DFT results

Calculations on RhNi3Mn2Sc2 in Fmmm with optB86b-vdW (remark: doubtful: it includes the strain energy of another functional's geometry) yield an E_mix (ref. ScMnRh2 and ScMnNi2, both P4/mmm) of -2.092 meV/atom.